Computed values

## Mg3ZnSe4 [P-43m], temperature: 300
Boltzmann equation in the hybrid HSE06 results
mean lattice thermal conductivity at 300 K by the Boltzmann equation in HSE06: 15.97 W/(m K)
lattice thermal conductivity in its worst direction at 300 K by the Boltzmann equation in HSE06: 15.97 W/(m K)
ratio of the best direction's lattice thermal conductivity to the worst's at 300 K by the Boltzmann equation in HSE06: 1.00
mean width of the phonons, as a share of their frequency, at 300 K by the Boltzmann equation in HSE06: 0.77 %
share of the lattice thermal conductivity that is tunnelling between modes at 300 K by the Boltzmann equation in HSE06: 1.03 %

## calcium molybdenum oxide CaMo2O4 [Fd-3m], temperature: 300
Boltzmann equation in the hybrid HSE06 results
remark: without scattering by spins
mean lattice thermal conductivity at 300 K by the Boltzmann equation in HSE06: 1.28 W/(m K)
lattice thermal conductivity in its worst direction at 300 K by the Boltzmann equation in HSE06: 1.08 W/(m K)
ratio of the best direction's lattice thermal conductivity to the worst's at 300 K by the Boltzmann equation in HSE06: 1.55

## lead titanium oxide PbTi2O6 [Pbcn], temperature: 300, grain: 20
Boltzmann equation in the hybrid HSE06 results
mean lattice thermal conductivity at 300 K by the Boltzmann equation in HSE06: 3.92 W/(m K)
lattice thermal conductivity in its worst direction at 300 K by the Boltzmann equation in HSE06: 3.07 W/(m K)
ratio of the best direction's lattice thermal conductivity to the worst's at 300 K by the Boltzmann equation in HSE06: 1.49
mean width of the phonons, as a share of their frequency, at 300 K by the Boltzmann equation in HSE06: 2.92 %
share of the lattice thermal conductivity that is tunnelling between modes at 300 K by the Boltzmann equation in HSE06: 19.63 %
mean lattice thermal conductivity in HSE06 at 300 K in grains of 20 nm: 2.12 W/(m K)

## magnesium aluminum sulfide MgAl2S4 [P-3m1], temperature: 300
Boltzmann equation in the hybrid HSE06+D3 results
mean lattice thermal conductivity at 300 K by the Boltzmann equation in HSE06: 19.54 W/(m K)
lattice thermal conductivity in its worst direction at 300 K by the Boltzmann equation in HSE06: 3.84 W/(m K)
ratio of the best direction's lattice thermal conductivity to the worst's at 300 K by the Boltzmann equation in HSE06: 7.14
mean width of the phonons, as a share of their frequency, at 300 K by the Boltzmann equation in HSE06: 1.01 %
share of the lattice thermal conductivity that is tunnelling between modes at 300 K by the Boltzmann equation in HSE06: 0.61 %